DFT results

Q: What does r2SCAN+rVV10 give for the band of the antisymmetric Hf-O stretch of O bonded to three Hf (mixed with the antisymmetric Hf-O stretch of O bonded to two Hf; the highest in wavenumber of 3 such; one mode per cell) at the reacting site after the step O-H* + (O)2HfCl2* → (O)3HfCl* + HCl (earlier: HfCl4 binds at O-H and loses Cl as HCl, then the grafted group loses Cl as HCl to another O-H; one surface proton had also moved) on hydroxylated m-HfO2(001) with 7.6 bridging OH/nm² (simulation cell of 1.1 nm²) (remark: such values missed their lab check in r2SCAN+rVV10; the product may have lower forms)?
A: The ω_harm is 732 cm^-1 and the ω_harm (D in place of H) is 733 cm^-1.

Task: estimate the PW6B95-D3(BJ)//ωB97X-D3(BJ) result for the gas-phase ligand exchange Nb((CH3)3CN)(N(CH3)2)3 + Zn(C2H5)2 → Nb((CH3)3CN)(N(CH3)2)2(C2H5) + Zn(N(CH3)2)(C2H5) (remark: not checked against measurements).
Answer: enthalpy change from reactants to products at 298 K 64.6 kJ mol⁻¹